Simulation summary

| compound | system | method | remark | result |
|---|---|---|---|---|
| free-standing (001) slab of polar orthorhombic (Pca21) Hf0.5Zr0.5O2 with 6 cation layers | alternating hafnium and zirconium planes, polar direction c, 1 by 2 cell of area 53 Å² in which the positive face gains 1 F⁻ and the negative face has 1 O replaced by F | r²SCAN+rVV10 | not checked against measurements | average bond length of 2-fold coordinated F at the negative polar surface 2.26 Å; avg. F Bader charge (bound to 2 cations, negative polar face) -0.78 e; average bond length of 2-fold coordinated O at the negative polar surface 1.99 Å; avg. O Bader charge (bound to 2 cations, negative polar face) -1.23 e; average bond length of 3-fold coordinated O at the negative polar surface 2.16 Å; avg. O Bader charge (bound to 3 cations, negative polar face) -1.33 e |
| free-standing (001) slab of polar orthorhombic (Pca21) HfO2 with 2 cation layers | c is the polar axis, 2 O per 26 Å² exchanged for F on each surface (2 F per O), faces assigned from the as-cleaved polarization | r²SCAN+rVV10 | not checked against measurements; the film left that phase as it relaxed, and what it became depends on the search | average bond length of 2-fold coordinated F at the positive polar surface 2.10 Å; average q_Bader of F bound to 2 cations (P+ face) -0.74 e; average bond length of 3-fold coordinated O at the positive polar surface 2.06 Å; average q_Bader of O bound to 3 cations (P+ face) -1.28 e |
| a free-standing (111) film of 5 cation layers cut from polar orthorhombic (Pca21) ZrO2 | polar axis c, 1×2 cell, with 3 × (F⁻ added on the positive face and O replaced by F on the negative face) per 92 Å² cell | r²SCAN+rVV10 | not checked against measurements | average bond length of 2-fold coordinated F at the positive polar surface 2.17 Å; average q_Bader of F bound to 2 cations (P+ face) -0.78 e; average bond length of 2-fold coordinated O at the positive polar surface 2.04 Å; average q_Bader of O bound to 2 cations (P+ face) -1.28 e; average bond length of 3-fold coordinated O at the positive polar surface 2.19 Å; average q_Bader of O bound to 3 cations (P+ face) -1.33 e |